First-principles data

## amorphous InGaZnO4 of low density (5.53 g/cm³), O atom (bonded to 4 In at 2.15 to 2.28 Å), defect-free, quenched sample 8
r2SCAN with semicore states results
remark: such values missed their lab check; a learned potential made the glass
quadrupole coupling C_Q of ¹⁷O: 3.27 MHz